* Σ7 (321)[-111] symmetric tilt grain boundary in fcc Al, loaded normal to the GB at 0 K, lateral dimensions fixed, 52-site bicrystal, minimum width 4.9 Å, GB spacing 14 Å, 450 eV cutoff, strain relative to the clean bicrystal length, tension positive: GGA-PBEsol normal stress (at 18% strain) 9.4 GPa, normal stress (at 18.75% strain) 9.6 GPa
* the Σ3 (111)[1-10] symmetric tilt grain boundary in bcc Mo, pulled along its normal at 0 K with the lateral lattice held, 30-site bicrystal 4.5 Å across at its narrowest with boundaries 14 Å apart, 520 eV cutoff, strain counted from the clean bicrystal's length, tension positive: RPBE normal stress (at 18% strain) 31.9 GPa, normal stress (at 21% strain) 33.9 GPa
* substitutional Bi at the Σ5(210)[001] symmetric tilt grain boundary in fcc Cu, one Bi per 0.14 nm² of grain boundary, 0 K tensile test along the boundary normal without Poisson contraction, 30-site bicrystal, smallest width 3.6 Å, boundary separation 12 Å, strain referenced to the pristine bicrystal length, tensile positive: r²SCAN normal stress (at 0% strain) -15.4 GPa, normal stress (at 3% strain) -8.2 GPa, normal stress (at 6% strain) -2.2 GPa, normal stress (at 9% strain) 2.2 GPa, normal stress (at 12% strain) 5.4 GPa, normal stress (at 15% strain) 7.8 GPa
* Zr substituting for Al at the Σ9 (221)[1-10] symmetric tilt grain boundary in CsCl-type NiAl, one Zr per 0.25 nm² of grain boundary, 0 K tensile test along the boundary normal without Poisson contraction, 56-site bicrystal, smallest width 4.0 Å, boundary separation 14 Å, strain referenced to the pristine bicrystal length, tensile positive: r²SCAN (remark: a lower structure of the boundary may exist) normal stress (at 0% strain) -4.2 GPa, normal stress (at 3% strain) 3.5 GPa, normal stress (at 6% strain) 9.7 GPa, normal stress (at 9% strain) 14.3 GPa, normal stress (at 12% strain) 17.6 GPa, normal stress (at 15% strain) 19.5 GPa
* bcc W Σ9(114)[1-10] symmetric tilt grain boundary containing interstitial B, one B per 0.21 nm² of grain boundary, 0 K tensile test along the boundary normal without Poisson contraction, 34-site bicrystal, smallest width 4.5 Å, boundary separation 13 Å, strain referenced to the pristine bicrystal length, tensile positive: r²SCAN normal stress (at 0% strain) -4.8 GPa, normal stress (at 3% strain) 9.5 GPa, normal stress (at 6% strain) 21.3 GPa, normal stress (at 9% strain) 30.5 GPa, normal stress (at 12% strain) 37.1 GPa, normal stress (at 15% strain) 41.8 GPa
* perfect crystal of fcc Ir, T = 0 K, pulled ⊥ (113), fixed transverse lattice, no shear, minimal cell (no slip possible), σ > 0 in tension: GGA-PBEsol normal stress (at 0% strain) 0.2 GPa, normal stress (at 3% strain) 18.5 GPa, normal stress (at 6% strain) 32.2 GPa, normal stress (at 9% strain) 42.0 GPa, normal stress (at 12% strain) 48.7 GPa, normal stress (at 15% strain) 52.4 GPa
* Σ3 (111)[1-10] symmetric tilt grain boundary in fcc Rh, loaded normal to the GB at 0 K, lateral dimensions fixed, 12-site bicrystal, minimum width 2.7 Å, GB spacing 13 Å, 450 eV cutoff, strain relative to the clean bicrystal length, tension positive: RPBE normal stress (at 0% strain) 0.2 GPa, normal stress (at 3% strain) 12.1 GPa, normal stress (at 6% strain) 20.8 GPa, normal stress (at 9% strain) 26.9 GPa, normal stress (at 12% strain) 31.0 GPa, normal stress (at 13.5% strain) 32.4 GPa